Task: estimate the optB88-vdW on rev-vdW-DF2 geometries result for an ordered monolayer of the carboxylic acid C11H5F17O2 (R-COOH → RCOO* + ½ H2, R = 1H,1H,2H,2H-perfluorodecyl) on bare Ni(111) (2.4 molecules per nm², 1 per cell) (remark: not checked against measurements).
Answer: reaction energy per molecule (from the uncoated surface and the gas, negative if favourable) -2.03 eV

Q: What does HSE06 on r2SCAN geometries give for an In atom (bonded to 5 O; 3.99 Å from the defect) at an O vacancy (charge 0; the missing O was bonded to 4 In; nearest metals In at 1.9 Å, In at 2.2 Å, In at 2.3 Å, In at 2.7 Å and In at 3.9 Å) in amorphous indium gallium zinc oxide with an atomic ratio of In:Ga:Zn = 4:1:1 (remark: such values missed their lab check, which had only other elements; a learned potential made the glass)?
A: The quadrupole coupling C_Q of ¹¹⁵In is 262 MHz.